Relaxed structures from a DFT study of interstitial Be at the Ga core of the 30° Shockley partial in GaAs (F-43m)

They can include metastable forms and reference structures, such as a clean host or a free molecule. Learned potentials proposed many of the starting structures, and made any amorphous part.

The defect in the perfect supercell (As288BeGa288), relaxed in r2SCAN:
577
Lattice="20.8284 -19.6372 0 20.8284 19.6372 0 0 0 16.0337" pbc="T T T"
As 20.829 -17.177 0
Ga 23.143 -16.361 0
As 16.199 -13.907 0
As 23.14 -13.908 0
Ga 18.513 -13.089 0
Ga 25.454 -13.091 0
As 11.571 -10.635 0
As 18.512 -10.635 0
As 25.452 -10.637 0
Ga 13.885 -9.817 0
Ga 20.826 -9.818 0
Ga 27.764 -9.818 0.001
As 13.884 -7.363 0
As 20.826 -7.364 0
As 27.759 -7.364 0.003
Ga 9.258 -6.545 0
Ga 16.198 -6.545 -0.001
Ga 23.139 -6.546 0
Ga 30.067 -6.542 0.009
As 9.257 -4.091 0
As 16.199 -4.091 0
As 23.142 -4.092 0
As 30.082 -4.088 0.001
As 37.035 -4.055 0.005
Ga 4.63 -3.273 0.001
Ga 11.571 -3.274 0.001
Ga 18.513 -3.274 0
Ga 25.455 -3.273 0
Ga 32.391 -3.256 0.009
As 4.628 -0.819 0
As 11.571 -0.819 0
As 18.514 -0.82 0
As 25.457 -0.819 0
As 32.397 -0.807 0.002
As 39.347 -0.807 -0.001
Ga 0.005 0.008 0
Ga 6.941 -0.003 0
Ga 13.885 -0.002 0
Ga 20.828 -0.003 0
Ga 27.77 0 0
Ga 34.712 0.006 0.001
As 6.939 2.451 0
As 13.885 2.453 0
As 20.83 2.451 0
As 27.771 2.454 0
As 34.713 2.459 0
Ga 9.252 3.265 0.001
Ga 16.202 3.263 0.006
Ga 23.144 3.271 0
Ga 30.085 3.275 0
Ga 37.027 3.277 0
As 9.248 5.719 -0.001
As 16.206 5.716 0.006
As 23.146 5.725 0
As 30.085 5.729 0
Ga 11.56 6.527 0.001
Ga 18.52 6.527 0.005
Ga 25.459 6.545 0
Ga 32.399 6.548 0
As 11.538 8.984 0.006
As 18.534 8.986 0.022
As 25.46 8.999 0
Ga 20.847 9.817 0.005
Ga 27.773 9.82 0
As 20.842 12.27 0.008
As 27.772 12.274 0.001
Ga 23.152 13.092 0.005
As 23.144 15.546 0
Ga 18.529 16.381 0.001
Ga 13.851 9.774 0.054
Ga 16.233 13.138 0.054
Ga 19.671 -16.361 2.004
As 19.669 -13.907 2.004
As 26.61 -13.911 2.004
Ga 15.041 -13.089 2.004
Ga 21.984 -13.09 2.005
As 15.041 -10.635 2.004
As 21.982 -10.636 2.004
As 28.917 -10.639 2.007
Ga 10.415 -9.817 2.004
Ga 17.355 -9.817 2.004
Ga 24.295 -9.818 2.004
Ga 31.224 -9.819 2.015
As 10.415 -7.363 2.004
As 17.354 -7.363 2.003
As 24.294 -7.364 2.005
As 31.231 -7.366 2.004
Ga 12.728 -6.545 2.004
Ga 19.668 -6.546 2.003
Ga 26.606 -6.545 2.008
Ga 33.547 -6.538 2.014
As 5.787 -4.091 2.005
As 12.728 -4.092 2.005
As 19.67 -4.092 2.004
As 26.612 -4.091 2.005
As 33.555 -4.079 2.004
Ga 8.101 -3.273 2.005
Ga 15.042 -3.274 2.004
Ga 21.984 -3.274 2.004
Ga 28.925 -3.271 2.007
Ga 35.865 -3.256 2.014
As 1.158 -0.816 2.004
As 8.1 -0.819 2.004
As 15.043 -0.82 2.004
As 21.986 -0.82 2.004
As 28.927 -0.817 2.005
As 35.869 -0.807 2.007
Ga 3.473 0.001 2.005
Ga 10.414 -0.002 2.005
Ga 17.359 -0.007 2.008
Ga 24.299 -0.001 2.004
Ga 31.239 0.007 2.007
Ga 38.186 0.005 2.005
As 17.361 2.446 2.009
As 3.47 2.455 2.004
As 10.413 2.452 2.005
As 24.301 2.453 2.004
As 31.241 2.46 2.005
As 38.185 2.459 2.004
Ga 5.784 3.271 2.004
Ga 12.727 3.268 2.005
Ga 19.674 3.265 2.007
Ga 26.615 3.272 2.005
Ga 33.555 3.277 2.005
As 12.727 5.723 2.005
As 19.677 5.719 2.009
As 26.616 5.727 2.004
As 33.556 5.73 2.004
Ga 8.095 6.543 2.005
Ga 15.046 6.525 2.011
Ga 21.99 6.543 2.006
Ga 28.928 6.548 2.004
As 15.053 8.982 2.031
As 21.995 8.998 2.009
As 28.93 9.002 2.004
Ga 17.361 9.815 2.013
Ga 24.309 9.818 2.007
As 17.378 12.269 2.031
As 24.31 12.272 2.008
Ga 19.692 13.095 2.012
Ga 26.621 13.092 2.008
As 19.675 15.549 2.006
Ga 21.991 16.367 2.005
As 20.827 -17.181 4.008
Ga 23.141 -16.364 4.008
As 16.198 -13.907 4.008
As 23.14 -13.909 4.009
Ga 18.512 -13.089 4.008
Ga 25.454 -13.092 4.008
As 11.572 -10.635 4.008
As 18.511 -10.635 4.008
As 25.45 -10.637 4.009
Ga 13.885 -9.817 4.008
Ga 20.825 -9.818 4.008
Ga 27.763 -9.818 4.011
As 13.885 -7.363 4.008
As 20.822 -7.364 4.008
As 27.763 -7.364 4.011
Ga 9.261 -6.545 4.01
Ga 16.198 -6.545 4.008
Ga 23.135 -6.546 4.008
Ga 30.078 -6.546 4.009
As 9.258 -4.091 4.009
As 16.199 -4.091 4.008
As 23.141 -4.092 4.008
As 30.085 -4.091 4.008
As 37.029 -4.088 4.009
Ga 4.632 -3.271 4.009
Ga 11.572 -3.274 4.009
Ga 18.514 -3.277 4.01
Ga 25.455 -3.272 4.009
Ga 32.397 -3.266 4.009
As 4.63 -0.817 4.009
As 11.572 -0.82 4.009
As 18.517 -0.824 4.01
As 25.456 -0.818 4.008
As 32.397 -0.812 4.011
As 39.343 -0.815 4.008
Ga 0.001 0.002 4.008
Ga 6.944 0 4.009
Ga 13.886 -0.003 4.008
Ga 20.829 -0.004 4.009
Ga 27.769 0 4.009
Ga 34.71 0.007 4.011
As 20.831 2.45 4.01
As 6.942 2.454 4.008
As 13.886 2.452 4.009
As 27.771 2.455 4.009
As 34.712 2.46 4.009
Ga 9.256 3.271 4.009
Ga 16.202 3.263 4.012
Ga 23.145 3.27 4.009
Ga 30.083 3.279 4.008
Ga 37.026 3.277 4.008
As 9.255 5.726 4.008
As 16.205 5.717 4.012
As 23.147 5.725 4.009
As 30.085 5.732 4.008
Ga 11.569 6.543 4.009
Ga 18.517 6.54 4.01
Ga 25.46 6.545 4.009
Ga 32.399 6.548 4.008
As 11.568 8.999 4.01
As 18.521 8.996 4.012
As 25.463 8.999 4.01
Ga 13.881 9.819 4.021
Ga 20.835 9.818 4.01
Ga 27.776 9.819 4.009
As 13.888 12.272 4.011
As 20.84 12.272 4.013
As 27.778 12.273 4.011
Ga 16.198 13.095 4.02
Ga 23.153 13.093 4.011
As 23.146 15.547 4.009
Ga 18.515 16.368 4.009
Ga 19.669 -16.362 6.012
As 19.668 -13.908 6.012
As 26.611 -13.91 6.012
Ga 15.041 -13.088 6.013
Ga 21.982 -13.091 6.012
As 15.041 -10.634 6.013
As 21.98 -10.637 6.012
As 28.924 -10.638 6.012
Ga 10.416 -9.818 6.013
Ga 17.355 -9.817 6.012
Ga 24.293 -9.818 6.012
Ga 31.236 -9.817 6.012
As 10.418 -7.364 6.013
As 17.354 -7.363 6.012
As 24.289 -7.364 6.011
As 31.24 -7.363 6.012
Ga 12.73 -6.546 6.013
Ga 19.668 -6.547 6.013
Ga 26.601 -6.546 6.012
Ga 33.555 -6.545 6.012
As 5.788 -4.091 6.013
As 12.729 -4.092 6.013
As 19.671 -4.094 6.013
As 26.612 -4.091 6.012
As 33.555 -4.09 6.011
Ga 8.102 -3.273 6.013
Ga 15.043 -3.274 6.013
Ga 21.985 -3.275 6.012
Ga 28.926 -3.272 6.012
Ga 35.867 -3.268 6.012
As 1.158 -0.817 6.012
As 8.101 -0.819 6.013
As 15.043 -0.82 6.012
As 21.986 -0.821 6.013
As 28.927 -0.818 6.012
As 35.87 -0.815 6.012
Ga 3.472 0.001 6.013
Ga 10.415 -0.002 6.013
Ga 17.359 -0.007 6.013
Ga 24.299 -0.001 6.013
Ga 31.238 0.011 6.011
Ga 38.184 0.003 6.012
As 17.361 2.447 6.014
As 3.47 2.455 6.012
As 10.414 2.453 6.013
As 24.301 2.453 6.013
As 31.239 2.464 6.011
As 38.184 2.457 6.012
Ga 5.784 3.273 6.012
Ga 12.728 3.269 6.013
Ga 19.673 3.268 6.013
Ga 26.615 3.272 6.013
Ga 33.554 3.279 6.013
As 12.728 5.725 6.012
As 19.676 5.723 6.013
As 26.617 5.726 6.013
As 33.555 5.732 6.013
Ga 8.097 6.545 6.012
Ga 15.043 6.54 6.012
Ga 21.99 6.542 6.013
Ga 28.93 6.548 6.013
As 15.046 8.997 6.012
As 21.992 8.997 6.013
As 28.931 9.002 6.013
Ga 17.359 9.818 6.012
Ga 24.306 9.818 6.013
As 17.362 12.272 6.012
As 24.309 12.272 6.013
Ga 19.677 13.094 6.012
Ga 26.621 13.093 6.013
As 19.674 15.548 6.012
Ga 21.988 16.366 6.013
As 20.826 -17.181 8.016
Ga 23.141 -16.364 8.016
As 16.198 -13.907 8.016
As 23.139 -13.91 8.016
Ga 18.512 -13.089 8.016
Ga 25.453 -13.092 8.016
As 11.572 -10.635 8.017
As 18.511 -10.635 8.017
As 25.45 -10.637 8.015
Ga 13.885 -9.817 8.017
Ga 20.825 -9.818 8.017
Ga 27.762 -9.818 8.013
As 13.886 -7.363 8.018
As 20.824 -7.364 8.017
As 27.76 -7.364 8.012
Ga 9.262 -6.545 8.016
Ga 16.199 -6.545 8.017
Ga 23.136 -6.546 8.016
Ga 30.074 -6.545 8.012
As 9.258 -4.091 8.017
As 16.199 -4.091 8.017
As 23.141 -4.092 8.017
As 30.084 -4.091 8.016
As 37.029 -4.087 8.014
Ga 4.631 -3.272 8.017
Ga 11.572 -3.274 8.017
Ga 18.514 -3.277 8.017
Ga 25.455 -3.272 8.016
Ga 32.395 -3.263 8.012
As 4.629 -0.818 8.017
As 11.572 -0.82 8.017
As 18.516 -0.824 8.016
As 25.456 -0.819 8.016
As 32.396 -0.809 8.012
As 39.342 -0.815 8.016
Ga 0 0.002 8.016
Ga 6.943 0 8.016
Ga 13.886 -0.003 8.016
Ga 20.829 -0.004 8.016
Ga 27.77 0 8.016
Ga 34.71 0.007 8.013
As 6.941 2.454 8.016
As 13.886 2.452 8.016
As 20.831 2.45 8.016
As 27.771 2.454 8.017
As 34.712 2.46 8.015
Ga 9.256 3.271 8.017
Ga 16.202 3.264 8.015
Ga 23.145 3.27 8.017
Ga 30.083 3.278 8.016
Ga 37.026 3.277 8.016
As 9.255 5.726 8.016
As 16.204 5.718 8.012
As 23.147 5.725 8.016
As 30.085 5.731 8.017
Ga 11.569 6.542 8.015
Ga 18.517 6.54 8.015
Ga 25.461 6.544 8.017
Ga 32.399 6.549 8.018
As 11.568 8.998 8.014
As 18.52 8.996 8.013
As 25.463 8.999 8.016
Ga 13.881 9.82 8.004
Ga 20.835 9.817 8.015
Ga 27.776 9.82 8.017
As 13.886 12.273 8.011
As 20.84 12.272 8.012
As 27.777 12.274 8.017
Ga 16.197 13.096 8.004
Ga 23.153 13.092 8.015
As 23.145 15.547 8.016
Ga 18.515 16.368 8.014
Ga 19.67 -16.361 10.02
As 19.669 -13.907 10.02
As 26.61 -13.911 10.02
Ga 15.042 -13.089 10.021
Ga 21.983 -13.09 10.021
As 15.042 -10.635 10.021
As 21.982 -10.636 10.021
As 28.917 -10.638 10.018
Ga 10.415 -9.817 10.022
Ga 17.355 -9.817 10.021
Ga 24.295 -9.818 10.02
Ga 31.226 -9.818 10.008
As 10.415 -7.363 10.022
As 17.355 -7.363 10.021
As 24.293 -7.364 10.019
As 31.229 -7.365 10.015
Ga 12.728 -6.546 10.022
Ga 19.668 -6.546 10.022
Ga 26.605 -6.545 10.017
Ga 33.541 -6.534 10.004
As 5.787 -4.091 10.021
As 12.728 -4.092 10.021
As 19.671 -4.092 10.022
As 26.611 -4.091 10.02
As 33.553 -4.078 10.015
Ga 8.101 -3.273 10.021
Ga 15.042 -3.274 10.021
Ga 21.984 -3.274 10.021
Ga 28.924 -3.271 10.018
Ga 35.865 -3.258 10.009
As 1.157 -0.816 10.02
As 8.1 -0.819 10.021
As 15.043 -0.82 10.021
As 21.986 -0.82 10.021
As 28.927 -0.817 10.02
As 35.868 -0.808 10.018
Ga 3.472 0 10.021
Ga 10.415 -0.002 10.021
Ga 17.359 -0.006 10.019
Ga 24.299 -0.001 10.021
Ga 31.239 0.007 10.017
Ga 38.185 0.005 10.019
As 17.359 2.447 10.02
As 3.469 2.455 10.02
As 10.413 2.452 10.021
As 24.301 2.453 10.021
As 31.241 2.459 10.019
As 38.184 2.459 10.02
Ga 5.783 3.272 10.02
Ga 12.728 3.267 10.021
Ga 19.673 3.265 10.019
Ga 26.615 3.272 10.021
Ga 33.555 3.277 10.02
As 12.727 5.723 10.019
As 19.677 5.72 10.016
As 26.616 5.726 10.022
As 33.556 5.73 10.021
Ga 8.095 6.543 10.02
Ga 15.046 6.527 10.014
Ga 21.99 6.542 10.02
Ga 28.929 6.548 10.022
As 15.051 8.985 9.997
As 21.995 8.998 10.016
As 28.93 9.002 10.022
Ga 17.362 9.814 10.014
Ga 24.309 9.818 10.019
As 17.375 12.269 9.996
As 24.308 12.273 10.019
Ga 19.69 13.095 10.013
Ga 26.621 13.092 10.02
As 19.675 15.549 10.018
Ga 21.99 16.367 10.021
As 20.828 -17.178 12.025
Ga 23.142 -16.362 12.025
As 16.199 -13.907 12.025
As 23.14 -13.909 12.025
Ga 18.513 -13.089 12.025
Ga 25.454 -13.092 12.024
As 11.571 -10.636 12.025
As 18.512 -10.635 12.025
As 25.451 -10.637 12.024
Ga 13.885 -9.817 12.025
Ga 20.826 -9.818 12.025
Ga 27.764 -9.818 12.023
As 13.885 -7.363 12.026
As 20.825 -7.364 12.025
As 27.759 -7.365 12.021
Ga 9.258 -6.545 12.026
Ga 16.198 -6.545 12.025
Ga 23.139 -6.546 12.024
Ga 30.067 -6.543 12.014
As 9.257 -4.091 12.025
As 16.199 -4.091 12.025
As 23.142 -4.092 12.025
As 30.081 -4.089 12.023
As 37.031 -4.059 12.02
Ga 4.63 -3.272 12.025
Ga 11.571 -3.273 12.025
Ga 18.514 -3.274 12.026
Ga 25.455 -3.273 12.024
Ga 32.39 -3.257 12.013
As 4.628 -0.818 12.025
As 11.571 -0.819 12.026
As 18.515 -0.82 12.025
As 25.457 -0.819 12.025
As 32.397 -0.808 12.021
As 39.346 -0.809 12.024
Ga 0.004 0.007 12.024
Ga 6.942 -0.002 12.025
Ga 13.885 -0.002 12.025
Ga 20.829 -0.003 12.025
Ga 27.77 0 12.024
Ga 34.712 0.006 12.023
As 6.939 2.452 12.025
As 13.885 2.453 12.026
As 20.83 2.452 12.025
As 27.771 2.454 12.025
As 34.713 2.459 12.025
Ga 9.252 3.266 12.025
Ga 16.201 3.264 12.024
Ga 23.144 3.27 12.025
Ga 30.085 3.275 12.024
Ga 37.027 3.277 12.024
As 9.248 5.72 12.025
As 16.205 5.717 12.018
As 23.146 5.725 12.025
As 30.086 5.729 12.025
Ga 11.562 6.528 12.023
Ga 18.52 6.527 12.02
Ga 25.459 6.545 12.026
Ga 32.399 6.548 12.025
As 11.54 8.987 12.02
As 18.535 8.985 12.005
As 25.46 8.999 12.025
Ga 13.854 9.776 11.975
Ga 20.848 9.818 12.019
Ga 27.773 9.82 12.026
As 20.84 12.271 12.017
As 27.773 12.273 12.026
Ga 16.231 13.134 11.974
Ga 23.152 13.092 12.023
As 23.144 15.546 12.026
Ga 18.527 16.378 12.022
As 13.911 12.255 12.072
Ga 19.671 -16.36 14.029
As 19.669 -13.907 14.029
As 26.61 -13.91 14.029
Ga 15.042 -13.089 14.029
Ga 21.984 -13.09 14.029
As 15.042 -10.635 14.029
As 21.982 -10.636 14.029
As 28.918 -10.639 14.029
Ga 10.415 -9.817 14.029
Ga 17.355 -9.817 14.029
Ga 24.296 -9.818 14.029
Ga 31.23 -9.821 14.03
As 10.415 -7.363 14.03
As 17.355 -7.363 14.029
As 24.295 -7.364 14.029
As 31.207 -7.367 14.028
Ga 12.728 -6.545 14.03
Ga 19.669 -6.546 14.03
Ga 26.608 -6.545 14.028
Ga 33.492 -6.499 14.03
As 5.784 -4.093 14.03
As 12.728 -4.091 14.03
As 19.671 -4.092 14.03
As 26.612 -4.091 14.029
As 33.548 -4.055 14.028
Ga 8.098 -3.275 14.03
Ga 15.042 -3.273 14.029
Ga 21.985 -3.274 14.029
Ga 28.925 -3.271 14.029
Ga 35.87 -3.26 14.03
As 1.161 -0.81 14.029
As 8.096 -0.823 14.029
As 15.043 -0.819 14.029
As 21.986 -0.82 14.029
As 28.927 -0.817 14.029
As 35.871 -0.808 14.029
Ga 3.474 0.006 14.03
Ga 10.41 -0.006 14.03
Ga 17.357 -0.002 14.03
Ga 24.3 -0.001 14.03
Ga 31.24 0.005 14.028
Ga 38.187 0.006 14.029
As 10.408 2.447 14.029
As 3.471 2.458 14.029
As 17.357 2.452 14.031
As 24.301 2.453 14.03
As 31.241 2.458 14.029
As 38.185 2.46 14.029
Ga 5.785 3.274 14.029
Ga 12.722 3.264 14.03
Ga 19.672 3.266 14.03
Ga 26.615 3.272 14.03
Ga 33.555 3.276 14.029
As 12.718 5.717 14.028
As 19.675 5.722 14.029
As 26.616 5.727 14.03
As 33.556 5.73 14.03
Ga 8.095 6.543 14.03
Ga 15.042 6.517 14.031
Ga 21.989 6.542 14.029
Ga 28.929 6.547 14.03
As 21.991 8.997 14.029
As 28.93 9.001 14.03
As 15.04 9.053 14.031
Ga 17.417 9.776 14.029
Ga 24.305 9.818 14.03
Be 15.056 11.457 14.026
As 17.316 12.259 14.03
As 24.301 12.272 14.031
Ga 19.707 13.104 14.031
Ga 26.615 13.091 14.03
As 19.678 15.56 14.028
Ga 21.992 16.373 14.03
As 13.917 12.252 15.98
